Simulation summary

(112̄0)-oriented Ta₃AsP₂ surface [P6̄m2], 5.0-Å-thick slab / HSE06 / vacuum work function 4.44 eV
NbGe, (001)-oriented slab, film thickness ~10 Å / HSE12s / vacuum work function 4.07 eV
La5NiTe2 [Pbam], (100) surface, 12.1 Å film / PBEsol / vacuum work function 2.80 eV
(110)-oriented MgGa₅ surface [C2/m], 11.0-Å-thick slab / HSE06 / vacuum work function 4.23 eV
Ti6MoCo5 [Cmmm], (010) surface, 6.3 Å film / HSE06 / vacuum work function 4.35 eV
(112̄0)-oriented BaPtAl₂ surface [R3m], 8.7-Å-thick slab / PBEsol / vacuum work function 3.22 eV
(101̄0)-oriented Ti₂GaC MAX phase surface [P6₃/mmc], 13.2-Å-thick slab / PBEsol / vacuum work function 3.81 eV
(110)-oriented TaNbVW surface [F4̄3m], 4.5-Å-thick slab / HISS+SOC / vacuum work function 4.65 eV
(110)-oriented Co₂Pt₂Cu surface [Imm2], 4.3-Å-thick slab / HISS (remark: doubtful: the run may have ended in a false, metastable or unconverged electronic or spin state) / vacuum work function 5.08 eV
(001)-oriented Mn₂Fe surface [C2/c], 5.9-Å-thick slab / r2SCAN+rVV10 (remark: doubtful) / vacuum work function 5.16 eV
(001)-oriented Zr₈Cu surface [I4/mmm], 6.3-Å-thick slab / PBEsol / vacuum work function 3.67 eV
Sr₂Ni₃, (110)-oriented slab, ≈9 Å thick, Sr → Ca substitution at the outermost Sr sites / vdW-DF2 / vacuum work function 3.54 eV